DFT results

Ge2Bi2Se5, two-dimensional structure, under an in-plane biaxial strain of +0.5%
functional: PBEsol
electron affinity χ: 4.95 eV

Ge2SeTe, sheet
functional: HLE17
remark: doubtful
electron affinity χ: 4.38 eV

CuCl2, two-dimensional structure, +2.4% in-plane uniaxial strain perpendicular to the shortest lattice vector, other dimensions fixed
functional: r²SCAN+D4
electron affinity χ: 6.29 eV

Hf3S4Se2, sheet
functional: PBEsol
electron affinity χ: 5.13 eV

HfSnSSe3, two-dimensional structure
functional: r2SCAN
electron affinity χ: 6.13 eV

SnMgSSe, two-dimensional structure, under an in-plane biaxial strain of +2.25%
functional: PBEsol
remark: doubtful
electron affinity χ: 4.49 eV

CoCrS2Br2, two-dimensional structure, uniaxial strain εxx = -2%, x ∥ shortest lattice vector
functional: LDA
electron affinity χ: 5.70 eV

WMoO6, two-dimensional structure, under an in-plane biaxial strain of -0.8%
functional: HSE12s
remark: doubtful
electron affinity χ: 6.80 eV

WMoS3Te, sheet, +1.6% biaxial strain in its plane
functional: WC
remark: doubtful
electron affinity χ: 4.74 eV

Sb4SSeTe4, two-dimensional structure, +2% uniaxial strain along the shortest lattice vector, other dimensions fixed
functional: revTPSS
remark: doubtful
electron affinity χ: 4.31 eV

Bi2O2ClBr, two-dimensional structure, under an in-plane biaxial strain of +2%
functional: HSE06
electron affinity χ: 4.86 eV

LaI3, sheet
functional: r2SCAN
electron affinity χ: 3.67 eV

SnGeS3, two-dimensional structure, under an in-plane biaxial strain of +1%
functional: LDA
electron affinity χ: 3.78 eV

Sb4S3Se3, two-dimensional structure, under an in-plane biaxial strain of +2%
functional: SCAN
remark: doubtful
electron affinity χ: 4.68 eV

Al2SeS, two-dimensional structure
functional: HSE06@PBE
remark: doubtful
electron affinity χ: 3.65 eV

VBr3, two-dimensional structure, using the VCl3 cell parameters
functional: HSE06
electron affinity χ: 4.83 eV